Computed values

With DFT (r2SCAN), we obtain for a Ga atom (bonded to 5 O; 3.87 Å from the defect) at an O vacancy holding one H (charge -1; as H on metal; the missing O was bonded to 1 In, 1 Ga and 2 Zn; nearest metals Zn at 1.9 Å, Ga at 1.9 Å, In at 2.3 Å, Zn at 2.4 Å and Ga at 3.5 Å) in InGaZnO4 (amorphous, low density, 5.53 g/cm³) (remark: not checked against measurements; a learned potential made the glass; it may ionize in a larger cell; metals trap two of the electrons, and in HSE06 such forms are almost never as stable as charge +1; without the cell's charged background, about 0.2 eV higher per unit of positive charge; with the core hole its sign may differ) an initial-state Ga 1s core-level shift (CLS) from the mean Ga binding energy in the defect-free film of -0.38 eV and a Ga 1s BE shift (initial state only, same atom, defective minus pristine) of 0.09 eV. With DFT (r2SCAN), we obtain for a Ga atom (bonded to 5 O; 2.71 Å from the defect) at an O vacancy holding two H (charge 0; as two H on metals; the missing O was bonded to 2 In and 1 Zn; nearest metals In at 2.0 Å, Zn at 2.3 Å, In at 2.4 Å, Ga at 2.8 Å and Ga at 3.4 Å) in amorphous InGaZnO_x (In/Ga/Zn molar ratio 3/2/1) (remark: not checked against measurements; a learned potential made the glass; with the core hole its sign may differ) an initial-state Ga 1s core-level shift (CLS) from the mean Ga binding energy in the defect-free film of -0.09 eV and a Ga 1s BE shift (initial state only, same atom, defective minus pristine) of 0.06 eV. Calculations on a Ga atom (bonded to 4 O; to 5 O without the defect; 2.44 Å from the defect) at an O vacancy (charge +2; the missing O was bonded to 2 Ga and 1 Zn; nearest metals Zn at 1.6 Å, Ga at 2.4 Å, Ga at 2.7 Å, Zn at 3.5 Å and Ga at 3.5 Å) in amorphous InGaZnO_x (In/Ga/Zn molar ratio 2/3/1) with DFT (r2SCAN) (remark: not checked against measurements; a learned potential made the glass; without the cell's charged background, about 0.2 eV higher per unit of positive charge; with the core hole its sign may differ) yield an initial-state Ga 1s core-level shift (CLS) from the mean Ga binding energy in the defect-free film of -0.34 eV and a Ga 1s BE shift (initial state only, same atom, defective minus pristine) of -0.23 eV. Calculations on a Ga atom (bonded to 4 O; 2.41 Å from the defect) at interstitial H (charge -1; as a hydroxyl; nearest metals Ga at 2.4 Å, Ga at 2.6 Å, Ga at 2.7 Å, Ga at 2.8 Å and Ga at 2.9 Å) in non-crystalline Ga2O3 with DFT (r2SCAN) (remark: not checked against measurements; a learned potential made the glass; metals trap two of the electrons, and in HSE06 such forms are almost never as stable as charge +1; includes a lasting rearrangement of the glass; without the cell's charged background, about 0.2 eV higher per unit of positive charge; with the core hole its sign may differ) yield an initial-state Ga 1s core-level shift (CLS) from the mean Ga binding energy in the defect-free film of -0.17 eV and a Ga 1s BE shift (initial state only, same atom, defective minus pristine) of -0.53 eV.